Calculated properties

Within r2SCAN+rVV10, hexagonal Y6MoSb2 (P-62m, #189) is found to have a formation enthalpy of -0.6 eV atom⁻¹.
Within r2SCAN, rhombohedral Hf3WFe8 (R3m, #160) is found to have a second-order elastic constant C11 of 312 GPa, a second-order elastic constant C12 of 107 GPa, a second-order elastic constant C13 of 95.4 GPa, a second-order elastic constant C33 of 321 GPa, a second-order elastic constant C44 of 94.5 GPa and a second-order elastic constant C14 of -12.8 GPa.
orthorhombic SrScPd2Al4 (Amm2, #38) was studied in r2SCAN, where its optical absorption per unit volume of a small spherical particle in water between 400 and 700 nm equals 18 μm²/μm³ and its optical absorption per unit volume of a small spherical particle in water between 700 and 1350 nm equals 6.4 μm²/μm³.
Within r2SCAN, orthorhombic HfFeAl (Imma, #74) is found to have a reflectivity for light of wavelength 450 nm of 50 %, a reflectivity for light of wavelength 550 nm of 52 %, a reflectivity for light of wavelength 633 nm of 55 % and a reflectivity for light of wavelength 650 nm of 55 %.
CuMnAsO6 (P-31c) was studied in r2SCAN+U, where its bulk/shear modulus ratio equals 1.96, its longitudinal sound velocity equals 7.24 km/s, its S-wave velocity V_S equals 3.99 km/s, its Debye sound velocity v_D equals 4.44 km/s, its Debye temperature equals 625 K and its κ_ph,min equals 1.9 W/(m K).
Within r2SCAN, rhombohedral CuRh3O6 (R3, #146) is found to have a magnetization of 0.23 T and a degree of spin polarisation at the Fermi energy of -98 %.
Within r2SCAN, orthorhombic Pt5Cu (Cmmm, #65) is found to have an average QTAIM charge of Pt of -0.10 e and an average QTAIM charge of Cu of 0.50 e.
trigonal TlEu2S3 (P-3m1, #164) was studied in r2SCAN+rVV10, where its N(E_F) equals 1.16 per eV per atom.
Within r2SCAN, Ba8Sr6Ni (R-3) (remark: metallic, and in good metals electrons carry most of the heat) is found to have a bulk/shear modulus ratio of 2.01, a longitudinal sound velocity of 2.34 km/s, a S-wave velocity V_S of 1.28 km/s, a Debye sound velocity v_D of 1.43 km/s, a Debye temperature of 109 K and a κ_ph,min of 0.18 W/(m K).
Within HSE06, monoclinic FrCr5Se8 (C2/m, #12) is found to have a calculated energy gap of 0.9 eV.
monoclinic Sr2IrGe2 (C2/m, #12) was studied in r2SCAN, where its number of electrons in occupied 5d states per Ir atom equals 8.3, its DOS-weighted average of E − E_F over occupied Ir 5d states equals -2.61 eV, its number of electrons in occupied 4s states per Ge atom equals 1.6, its DOS-weighted average of E − E_F over occupied Ge 4s states equals -8.46 eV, its number of electrons in occupied 4p states per Ge atom equals 3.3 and its DOS-weighted average of E − E_F over occupied Ge 4p states equals -2.41 eV.
hexagonal Y10Si3Sb3 (P-62m, #189) was studied in r2SCAN, where its lightness in the CIE L*a*b* color space equals 70, its CIELAB a* (+ red, − green) equals 5, its b* value equals -1 and its chroma in the CIE L*a*b* colour space equals 5.
BaSr3P2Br2 (Cm) was studied in r2SCAN, where its r²SCAN energy gap without spin-orbit interaction equals 1.70 eV.
orthorhombic CeRh2Sn (Amm2, #38) was studied in r2SCAN, where its N(E_F) equals 0.36 per eV per atom.
monoclinic RbPu2F8 (C2/m, #12) was studied in r2SCAN, where its magnetic moment per atom equals 0.8 μB per atom.
Within r2SCAN, hexagonal La3Fe13B2 (P6/mmm, #191) is found to have a mean Bader atomic volume of lanthanum of 20.0 Å³, a mean Bader atomic volume of iron of 14.0 Å³ and a mean Bader atomic volume of boron of 9.9 Å³.